Computed values

Q: What does PW6B95-D3(BJ)//ωB97X-D3(BJ) give for the gas-phase ligand-exchange reaction Zn(C2H5)2 + Si2H6 → ZnH(C2H5) + CH3CH2SiH2SiH3 (remark: not checked against measurements)?
A: The activation enthalpy at 298 K (from separated reactants, singlet path) is 112.4 kJ/mol.

Q: What does PBE0-D3(BJ)//ωB97X-D3(BJ) give for gas-phase NH3 activation by Pt(CH3)2(CO)2 through oxidative addition to yield PtH(CH3)2(NH2)(CO)2 (remark: the same calculation in ωB97M-V missed its lab check on activation energies)?
A: The activation enthalpy at 298 K (from separated reactants, singlet path) is 265.8 kJ/mol.

Q: What does ωB97M-V//PBE0-D3(BJ) give for the gas-phase reaction CH3NHCH2CH2N(CH3)CH3 → CH3N(CH3)CHCH2 + CH3NH2 (remark: this method missed its lab check on main-group barriers)?
A: The activation enthalpy at 298 K (one step) is 264.4 kJ/mol.

Task: estimate the rev-vdW-DF2//PBE0-D3(BJ) result for the gas-phase reaction SiH2Cl2 → SiCl2 + H2 (remark: the same calculation in ωB97M-V missed its lab check on main-group barriers).
Answer: activation enthalpy at 298 K (one step) 271.9 kJ/mol

Task: estimate the CCSD(T)//ωB97X-D3(BJ) result for the gas-phase reaction CH3CH2SH + SiH(NH2)3 → H2 + Si(NH2)3(SCH2CH3) (second reactant: a molecular model of a hydride on nitride; surface modeled: silicon nitride) (remark: not checked against measurements).
Answer: activation enthalpy at 298 K (from separated reactants, singlet path) 157.7 kJ/mol

Q: What does PBE0-D3(BJ)//ωB97X-D3(BJ) give for the gas-phase protolysis MoCl5 + HN(CH3)2 → Mo(N(CH3)2)Cl4 + HCl (remark: the same calculation in ωB97M-V missed its lab check on activation energies)?
A: The activation enthalpy at 298 K (from separated reactants, doublet path) is 8.8 kJ/mol.

Q: What does r2SCAN-D4//ωB97X-D3(BJ) give for the gas-phase reaction MoO2I2 + SiH3N(CH3)2 → MoO2(N(CH3)2)I + SiH3I (remark: not checked against measurements)?
A: The activation enthalpy at 298 K (from separated reactants, singlet path) is 40.4 kJ/mol.

Task: estimate the r2SCAN-D4//ωB97X-D3(BJ) result for the gas-phase protolysis Mo(CH2CHCH2)Cp(CO)2 + HCl → Mo(CH2CHCH2)Cl(CO)2 + CpH (remark: the same calculation in ωB97M-V missed its lab check on activation energies).
Answer: activation enthalpy at 298 K (from separated reactants, singlet path) 105.9 kJ/mol

Task: estimate the PW6B95-D3(BJ)//ωB97X-D3(BJ) result for gas-phase HCl activation by Ir(CH2CHCH2)(CO)2 through oxidative addition to yield IrH(CH2CHCH2)Cl(CO)2 (remark: the same calculation in ωB97M-V missed its lab check on activation energies).
Answer: activation enthalpy at 298 K (from separated reactants, singlet path) 40.9 kJ/mol

Q: What does PBE0-D3(BJ) give for the gas-phase reaction BH2Me → BH + CH4 (remark: not checked against measurements)?
A: The activation enthalpy at 298 K (one step) is 388.8 kJ/mol and the activation entropy at 298 K and 1 bar (one step) is 0 J/(mol K).

Task: estimate the PBE0-D3(BJ)//ωB97X-D3(BJ) result for the protonolysis reaction RhF6(g) + N2H4(g) → Rh(NH2NH)F5(g) + HF(g) (remark: the same calculation in ωB97M-V missed its lab check on activation energies).
Answer: activation enthalpy at 298 K (from separated reactants, quartet path) -170.6 kJ/mol

Task: estimate the r2SCAN-D4//ωB97X-D3(BJ) result for the gas-phase reaction Hf(CH3O)3Cp + Si(OH)2(OSiH3)2 → Hf(OSi(OH)(OSiH3)2)(CH3O)2Cp + CH3OH (second reactant: a molecular model of a geminal silanol; surface modeled: silica) (remark: not checked against measurements; the saddle lies below the separated products).
Answer: activation enthalpy at 298 K (from separated reactants, singlet path) -52.1 kJ/mol

Q: What does ωB97M(2)//PBE0-D3(BJ) give for the gas-phase reaction SbH2(OiPr) → SbH3 + Me2CO (remark: not checked against measurements)?
A: The activation enthalpy at 298 K (one step) is 221.1 kJ/mol.

Task: estimate the PBE0-D3(BJ) result for the gas-phase reaction WCl4 + NH3 → WCl3(NH2) + HCl (remark: not checked against measurements; the saddle lies below the separated products; the barrier from the reactants' complex may be much higher).
Answer: activation enthalpy at 298 K (one step, from separated reactants) 41.4 kJ/mol and activation entropy at 298 K and 1 bar (one step, from separated reactants) -134 J/(mol K)

Q: What does CCSD(T)//PBE0-D3(BJ) give for the gas-phase reaction Si(NHEt)(NMe2)3 → SiH(NMe2)3 + HN=CHMe (remark: not checked against measurements)?
A: The activation enthalpy at 298 K (one step) is 320.8 kJ/mol.

Q: What does ωB97M-V//PBE0-D3(BJ) give for the gas-phase reaction ZrCl3(OtBu) → ZrCl3(OH) + Me2C=CH2 (remark: not checked against measurements)?
A: The activation enthalpy at 298 K (one step) is 192.3 kJ/mol, the Gibbs energy of activation at 298 K and 1 bar (one step) is 189 kJ/mol, the Gibbs energy of activation at 500 K and 1 bar (one step) is 187 kJ/mol and the Gibbs energy of activation at 700 K and 1 bar (one step) is 185 kJ/mol.

Q: What does CCSD(T)//PBE0-D3(BJ) give for the gas-phase reaction Co(MeCp)(chd) + NH3 → Co(NH2)(chd) + MeCpH (chd: 1,3-cyclohexadiene) (remark: not checked against measurements; the saddle lies below the separated products; a large T1 diagnostic; the products need a change of spin; the barrier from the reactants' complex may be much higher)?
A: The activation enthalpy at 298 K (one step, from separated reactants) is 215.8 kJ/mol.

Task: estimate the PBE0-D3(BJ) result for the gas-phase reaction Ir(MeCp)(chd) + H2 → IrH(chd) + MeCpH (chd: 1,3-cyclohexadiene) (remark: not checked against measurements; the saddle lies below the separated products; oxidative addition wasn't searched).
Answer: activation enthalpy at 298 K (one step, from separated reactants) 143.5 kJ/mol and activation entropy at 298 K and 1 bar (one step, from separated reactants) -121 J/(mol K)

Q: What does PBE0-D3(BJ)//ωB97X-D3(BJ) give for the gas-phase protolysis Si(CH3)3(N(CH3)2) + CH3OH → Si(CH3)3(OCH3) + HN(CH3)2 (remark: the same calculation in ωB97M-V missed its lab check on activation energies)?
A: The activation enthalpy at 298 K (from separated reactants, singlet path) is 67.4 kJ/mol.

Q: What does CCSD(T)//PBE0-D3(BJ) give for the gas-phase reaction Si(NMe2)3(NEt2) → SiH(NMe2)3 + EtN=CHMe (remark: not checked against measurements)?
A: The activation enthalpy at 298 K (one step) is 309.9 kJ/mol.

Task: estimate the r2SCAN-D4//ωB97X-D3(BJ) result for the gas-phase abstraction Rh(acac)(cod) + OH → Rh(CH3C(O)CHC(CH2)O)(cod) + H2O (acac: acetylacetonate, cod: 1,5-cyclooctadiene) (remark: the same calculation in ωB97M-V missed its lab check on activation energies; part of the path wasn't followed, so the barrier may be higher).
Answer: activation enthalpy at 298 K (from separated reactants, doublet path) -40.5 kJ/mol

Q: What does ωB97M(2)//PBE0-D3(BJ) give for the gas-phase reaction SiH3(OSiMe3) → SiH2 + SiMe3(OH) (remark: not checked against measurements)?
A: The activation enthalpy at 298 K (one step) is 336.5 kJ/mol.

Q: What does RPBE//PBE0-D3(BJ) give for the gas-phase reaction CH2CHI → C2H2 + HI (remark: the same calculation in ωB97M-V missed its lab check on main-group barriers)?
A: The activation enthalpy at 298 K (one step) is 225.6 kJ/mol.

Task: estimate the PW6B95-D3(BJ)//ωB97X-D3(BJ) result for the gas-phase abstraction AlH(CH3)2 + OH → Al(CH3)2 + H2O (remark: the same calculation in ωB97M-V missed its lab check on activation energies; the saddle lies below the separated products).
Answer: activation enthalpy at 298 K (from separated reactants, doublet path) -156.0 kJ/mol